RbMo3Se3 (P63/m), electrons; HSE06 + spin-orbit coupling; S at carrier concentration 1e+18 cm⁻³ and T = 900 K: -4 μV/K; S at carrier concentration 1e+19 cm⁻³ and T = 900 K: -4 μV/K; S at carrier concentration 1e+20 cm⁻³ and T = 900 K: -2 μV/K; S at carrier concentration 1e+21 cm⁻³ and T = 900 K: -35 μV/K
Ti(AsO4)F (C2/c), electrons as charge carriers; HSE06 + spin-orbit coupling; S at carrier concentration 1e+18 cm⁻³ and T = 900 K: -823 μV/K; S at carrier concentration 1e+19 cm⁻³ and T = 900 K: -624 μV/K; S at carrier concentration 1e+20 cm⁻³ and T = 900 K: -426 μV/K; S at carrier concentration 1e+21 cm⁻³ and T = 900 K: -231 μV/K
Ag2Sc2ZrS6 (P-31m), electrons as charge carriers; r2SCAN + spin-orbit coupling (remark: The undoped crystal's own electrons and holes change the coefficient by 10 μV/K or more up to 10¹⁸ per cm³ at 900 K, and the second set's often at heavier doping and lower temperature too. Those values hang on the gap, and on giving electrons and holes the same relaxation time. r2SCAN usually makes a gap too narrow. HSE06 gives these bands a gap of 1.69 eV); S at carrier concentration 1e+18 cm⁻³ and T = 900 K: -568 μV/K; S at carrier concentration 1e+19 cm⁻³ and T = 900 K: -508 μV/K; S at carrier concentration 1e+20 cm⁻³ and T = 900 K: -314 μV/K; S at carrier concentration 1e+21 cm⁻³ and T = 900 K: -139 μV/K
Zn2ScSbO6 (R3), p-type conduction; HSE06 + spin-orbit coupling; S at carrier concentration 1e+18 cm⁻³ and T = 900 K: 860 μV/K; S at carrier concentration 1e+19 cm⁻³ and T = 900 K: 662 μV/K; S at carrier concentration 1e+20 cm⁻³ and T = 900 K: 463 μV/K; S at carrier concentration 1e+21 cm⁻³ and T = 900 K: 265 μV/K
SrCuSF (P4/nmm), electrons as charge carriers; HSE06 + spin-orbit coupling; S at carrier concentration 1e+18 cm⁻³ and T = 900 K: -505 μV/K; S at carrier concentration 1e+19 cm⁻³ and T = 900 K: -309 μV/K; S at carrier concentration 1e+20 cm⁻³ and T = 900 K: -134 μV/K
BiScO3 (Pnma), p-type conduction; HSE06 + spin-orbit coupling; S at carrier concentration 1e+18 cm⁻³ and T = 900 K: 803 μV/K; S at carrier concentration 1e+19 cm⁻³ and T = 900 K: 605 μV/K; S at carrier concentration 1e+20 cm⁻³ and T = 900 K: 407 μV/K; S at carrier concentration 1e+21 cm⁻³ and T = 900 K: 209 μV/K
CuIn2PS2 (I-4m2), p-type conduction; HSE06 + spin-orbit coupling; S at carrier concentration 1e+18 cm⁻³ and T = 900 K: 664 μV/K; S at carrier concentration 1e+19 cm⁻³ and T = 900 K: 526 μV/K; S at carrier concentration 1e+20 cm⁻³ and T = 900 K: 332 μV/K; S at carrier concentration 1e+21 cm⁻³ and T = 900 K: 154 μV/K
La2OTe2 (Ibam), electrons as charge carriers; HSE06 + spin-orbit coupling; S at carrier concentration 1e+18 cm⁻³ and T = 900 K: -262 μV/K; S at carrier concentration 1e+19 cm⁻³ and T = 900 K: -312 μV/K; S at carrier concentration 1e+20 cm⁻³ and T = 900 K: -141 μV/K
Ge(SO4)2 (C2/c), p-type conduction; r2SCAN + spin-orbit coupling (remark: The holes are so heavy that they may hop rather than move in bands, which the calculation assumes); S at carrier concentration 1e+18 cm⁻³ and T = 900 K: 909 μV/K; S at carrier concentration 1e+19 cm⁻³ and T = 900 K: 710 μV/K; S at carrier concentration 1e+20 cm⁻³ and T = 900 K: 512 μV/K; S at carrier concentration 1e+21 cm⁻³ and T = 900 K: 314 μV/K
Ga4GeSb2Te (I-42m), holes; HSE06 + spin-orbit coupling; S at carrier concentration 1e+18 cm⁻³ and T = 900 K: 406 μV/K; S at carrier concentration 1e+19 cm⁻³ and T = 900 K: 369 μV/K; S at carrier concentration 1e+20 cm⁻³ and T = 900 K: 193 μV/K; S at carrier concentration 1e+21 cm⁻³ and T = 900 K: 79 μV/K
KAuCl4 (P21/c), electrons as charge carriers; HSE06 + spin-orbit coupling; S at carrier concentration 1e+18 cm⁻³ and T = 900 K: -692 μV/K; S at carrier concentration 1e+19 cm⁻³ and T = 900 K: -493 μV/K; S at carrier concentration 1e+20 cm⁻³ and T = 900 K: -297 μV/K; S at carrier concentration 1e+21 cm⁻³ and T = 900 K: -106 μV/K
CsSrCl3 (P4/mbm), electrons; HSE06 + spin-orbit coupling; S at carrier concentration 1e+18 cm⁻³ and T = 900 K: -524 μV/K; S at carrier concentration 1e+19 cm⁻³ and T = 900 K: -327 μV/K; S at carrier concentration 1e+20 cm⁻³ and T = 900 K: -149 μV/K
RbMgBO3 (P213), electrons as charge carriers; r2SCAN + spin-orbit coupling; S at carrier concentration 1e+18 cm⁻³ and T = 900 K: -550 μV/K; S at carrier concentration 1e+19 cm⁻³ and T = 900 K: -354 μV/K; S at carrier concentration 1e+20 cm⁻³ and T = 900 K: -169 μV/K
Cs2LiScCl6 (R-3m), p-type conduction; r2SCAN + spin-orbit coupling; S at carrier concentration 1e+18 cm⁻³ and T = 900 K: 852 μV/K; S at carrier concentration 1e+19 cm⁻³ and T = 900 K: 653 μV/K; S at carrier concentration 1e+20 cm⁻³ and T = 900 K: 456 μV/K; S at carrier concentration 1e+21 cm⁻³ and T = 900 K: 265 μV/K
AlVO4 (C2/m), holes; r2SCAN + spin-orbit coupling; S at carrier concentration 1e+18 cm⁻³ and T = 900 K: 875 μV/K; S at carrier concentration 1e+19 cm⁻³ and T = 900 K: 677 μV/K; S at carrier concentration 1e+20 cm⁻³ and T = 900 K: 479 μV/K; S at carrier concentration 1e+21 cm⁻³ and T = 900 K: 281 μV/K
OsSbSe (P21/c), holes; r2SCAN + spin-orbit coupling (remark: The undoped crystal's own electrons and holes change the coefficient by 10 μV/K or more up to 10¹⁸ per cm³ at 900 K, and the second set's often at heavier doping and lower temperature too. Those values hang on the gap, and on giving electrons and holes the same relaxation time. r2SCAN usually makes a gap too narrow. HSE06 gives these bands a gap of 1.63 eV); S at carrier concentration 1e+18 cm⁻³ and T = 900 K: 464 μV/K; S at carrier concentration 1e+19 cm⁻³ and T = 900 K: 570 μV/K; S at carrier concentration 1e+20 cm⁻³ and T = 900 K: 379 μV/K; S at carrier concentration 1e+21 cm⁻³ and T = 900 K: 183 μV/K